DFT results

C$_{54}$H$_{58}$Sn$_{2}$ in P-1, triclinic | LDA (remark: doubtful) | hole conductivity effective mass (directional harmonic mean): 1.832 m₀